First-principles data

compound & system & theory & remark & result \\
\hline
substrate-free HfO2 film with a thickness of 5 cation layers, cut parallel to the (111) plane of the polar Pca21 crystal & polar along c, added OH⁻/H⁺ ion pairs at 1 per 45 Å² cell, anion on the positive face and cation on the negative & r²SCAN+rVV10 & not checked against measurements & effective co-ordination number of cation layer 1, counting inwards from the face with positive bound polarisation charge 6.1; effective co-ordination number of cation layer 2, counting inwards from the face with positive bound polarisation charge 6.8; effective co-ordination number of cation layer 3, counting inwards from the face with positive bound polarisation charge 6.8; effective co-ordination number of cation layer 4, counting inwards from the face with positive bound polarisation charge 6.8; effective co-ordination number of cation layer 5, counting inwards from the face with positive bound polarisation charge 5.9 \\
substrate-free Hf0.5Zr0.5O2 film with a thickness of 8 cation layers, cut parallel to the (011) plane of the polar Pca21 crystal & polar axis c, Hf and Zr in alternate planes, at +1.5% biaxial strain, with 1 × (OH⁻ added on the positive face and H⁺ added on the negative face) per 39 Å² cell & r²SCAN+rVV10 & not checked against measurements & effective co-ordination number of cation layer 1, counting inwards from the face with positive bound polarisation charge 5.5; effective co-ordination number of cation layer 2, counting inwards from the face with positive bound polarisation charge 6.5; effective co-ordination number of cation layer 3, counting inwards from the face with positive bound polarisation charge 6.7; effective co-ordination number of cation layer 4, counting inwards from the face with positive bound polarisation charge 6.7; effective co-ordination number of cation layer 5, counting inwards from the face with positive bound polarisation charge 6.6; effective co-ordination number of cation layer 6, counting inwards from the face with positive bound polarisation charge 6.6 \\
a free-standing (101) film of 8 cation layers cut from polar orthorhombic (Pca21) ZrO2 & polar axis c, with 1 HCl taken up on each face per 37 Å² cell, faces named by its polarization as cut & r²SCAN+rVV10 & not checked against measurements; the film left that phase as it relaxed, and what it became depends on the search & effective co-ordination number of cation layer 1, counting inwards from the face with positive bound polarisation charge 5.7; effective co-ordination number of cation layer 2, counting inwards from the face with positive bound polarisation charge 6.7; effective co-ordination number of cation layer 3, counting inwards from the face with positive bound polarisation charge 6.8; effective co-ordination number of cation layer 4, counting inwards from the face with positive bound polarisation charge 6.7; effective co-ordination number of cation layer 5, counting inwards from the face with positive bound polarisation charge 6.7; effective co-ordination number of cation layer 6, counting inwards from the face with positive bound polarisation charge 6.8 \\